At the r2SCAN level, Mn2RuC6N6 in P-31m (remark: not the ground state) shows a lowest optical phonon at the zone centre (negative if imaginary) of 120.0 cm⁻¹.
At the r2SCAN level, AgCuMgSiTe4 in I-4 (in the unit cell of AgCuCdSiTe4) shows a lowest optical phonon at the zone centre (negative if imaginary) of 41.68 cm⁻¹.
According to HISS+SOC, the Sr-Li-Bi compound SrLiBi in P-6m2 has a lowest optical phonon at the zone centre (negative if imaginary) of 75.30 cm⁻¹.
According to PET-OMAD-S (machine-learned potential), barium gold oxide (BaAuO2) in C2/m has a lowest optical phonon at the zone centre (negative if imaginary) of 35.45 cm⁻¹, a mean lattice thermal conductivity at 300 K of 1.732 W/(m K) and a mean lattice thermal conductivity at 300 K with a single isotope of each element of 1.737 W/(m K).
According to EAM (force field), the W-Mo-Al compound W2MoAl in P4_2/mmc has a lowest optical phonon at the zone centre (negative if imaginary) of 123.1 cm⁻¹.
At the PET-OMAD-S (machine-learned potential) level, YSi2TaO8 in I-4 shows a lowest optical phonon at the zone centre (negative if imaginary) of 166.4 cm⁻¹, a mean lattice thermal conductivity at 300 K of 8.911 W/(m K), a lattice thermal conductivity across the c axis at 300 K of 10.46 W/(m K), a lattice thermal conductivity along the c axis at 300 K of 5.809 W/(m K) and a mean lattice thermal conductivity at 300 K with a single isotope of each element of 8.921 W/(m K).
At the r2SCAN level, rubidium silver copper telluride (Rb2AgCuTe2) in P-6m2 shows a lowest optical phonon at the zone centre (negative if imaginary) of 33.05 cm⁻¹, a mean lattice thermal conductivity at 300 K of 0.853 W/(m K), a lattice thermal conductivity across the c axis at 300 K of 1.033 W/(m K), a lattice thermal conductivity along the c axis at 300 K of 0.492 W/(m K) and a mean lattice thermal conductivity at 300 K with a single isotope of each element of 0.857 W/(m K).
At the PBEsol level, ordered InP0.5As0.5 in R3m (biaxially strained by +1% in the (0001) plane) shows a lowest optical phonon at the zone centre (negative if imaginary) of 36.72 cm⁻¹.
At the r2SCAN level, B2 CoFe in Pm-3m (biaxially strained by +2.4% in the (110) plane) shows a lowest optical phonon at the zone centre (negative if imaginary) of 249.0 cm⁻¹.
At the r²SCAN+D3(BJ) level, barium calcium hydride (Ba2CaH6) in Fm-3m shows a lowest optical phonon at the zone centre (negative if imaginary) of -281.0 cm⁻¹, a mean electronic relative permittivity of 4.214, a long-wavelength refractive index (mean over directions) of 2.053 and a birefringence (extraordinary less ordinary index) of 0.000.
According to PBEsol, MoIrGeSi in Cmmm has a lowest optical phonon at the zone centre (negative if imaginary) of 82.29 cm⁻¹, an electron-phonon coupling constant λ of 0.687 and an electrons' mean free path at 300 K of 4.237 nm.
At the PET-OMat-S (machine-learned potential) level, strontium aluminum carbide (SrAl2C2) in P-3m1 shows a lowest optical phonon at the zone centre (negative if imaginary) of 138.0 cm⁻¹, a mean lattice thermal conductivity at 300 K of 17.93 W/(m K), a lattice thermal conductivity across the c axis at 300 K of 21.44 W/(m K), a lattice thermal conductivity along the c axis at 300 K of 10.92 W/(m K) and a mean lattice thermal conductivity at 300 K with a single isotope of each element of 18.13 W/(m K).
At the HSE06 level, Zr2Si in I4/mcm shows a lowest optical phonon at the zone centre (negative if imaginary) of 151.5 cm⁻¹.
According to r²SCAN+D3(BJ), hafnium zirconium titanium telluride (HfZrTiTe6) in P312 has a lowest optical phonon at the zone centre (negative if imaginary) of 63.86 cm⁻¹.
According to r2SCAN, macedonite (lead(II) titanate) (+1.5% shear, axes [110] and [001]) has a lowest optical phonon at the zone centre (negative if imaginary) of 98.99 cm⁻¹.
According to PBEsol, Ba2SiSe5 in Cm has a lowest optical phonon at the zone centre (negative if imaginary) of 35.86 cm⁻¹.
According to r2SCAN, the V-Os-Pt compound VOsPt2 in P4/mmm has a lowest optical phonon at the zone centre (negative if imaginary) of 105.0 cm⁻¹.
At the PBEsol level, the Nb-Co-Ni-Al compound NbCoNiAl in F-43m (P = 3 GPa) shows a lowest optical phonon at the zone centre (negative if imaginary) of 111.7 cm⁻¹.
At the PBEsol level, strontium cadmium bismuth fluoride (SrCdBiF) in P4/nmm (uniaxially strained by +1% along [110]) shows a lowest optical phonon at the zone centre (negative if imaginary) of 36.23 cm⁻¹.
At the r2SCAN level, CsMg4PAs2 in P4/mmm shows a lowest optical phonon at the zone centre (negative if imaginary) of 44.45 cm⁻¹, a mean lattice thermal conductivity at 300 K of 2.469 W/(m K), a lattice thermal conductivity across the c axis at 300 K of 3.252 W/(m K), a lattice thermal conductivity along the c axis at 300 K of 0.903 W/(m K) and a mean lattice thermal conductivity at 300 K with a single isotope of each element of 2.513 W/(m K).
At the MACE-MPA-0 (machine-learned potential) level, cobalt monosilicide (CoSi) in Pnma (biaxially strained by -1.2% in the (001) plane) shows a lowest optical phonon at the zone centre (negative if imaginary) of 151.7 cm⁻¹.
According to SevenNet-0 (machine-learned potential), TaTiRu3Co3 in P4mm has a lowest optical phonon at the zone centre (negative if imaginary) of 90.65 cm⁻¹.
At the PBEsol level, the Nb-Ir-Zn compound Nb2IrZn in P4/mmm shows a lowest optical phonon at the zone centre (negative if imaginary) of 120.7 cm⁻¹, a resistivity from phonons at 300 K (in the basal plane) of 23.50 μΩ cm, a resistivity from phonons at 300 K (along c) of 42.63 μΩ cm, an electron-phonon coupling constant λ of 0.881 and an electrons' mean free path at 300 K of 3.529 nm.
According to PBEsol, rubidium rhodium telluride (RbRhTe2) in P-3m1 has a lowest optical phonon at the zone centre (negative if imaginary) of 61.78 cm⁻¹, a mean lattice thermal conductivity at 300 K of 3.623 W/(m K), a lattice thermal conductivity across the c axis at 300 K of 4.708 W/(m K), a lattice thermal conductivity along the c axis at 300 K of 1.454 W/(m K) and a mean lattice thermal conductivity at 300 K with a single isotope of each element of 3.666 W/(m K).